Crystal  Symmetry  Functional  Computed bandgap energy [eV]
RhK3Ge  No. 129  r2SCAN  0.00